DFT results

When Cs4LiInSn3 in Cc, no. 9 is calculated with r2SCAN meta-GGA, the formation energy from the elements is -0.4 eV per atom.
When Cu5FeSc6O13 in P-6m2, no. 187 is calculated with r²SCAN+U, the ρ is 4.52 g/cm³ and the energy relative to the most stable decomposition products is 13 meV atom⁻¹.
We ran HSE06 hybrid DFT on Ca3CuO4 in Pmmm, no. 47 and found that its calculated band gap is 3.1 eV.
We ran r2SCAN meta-GGA on MgB2O4 (magnesium metaborate) in Fdd2, no. 43 and found that its formation energy from the elements is -2.5 eV per atom.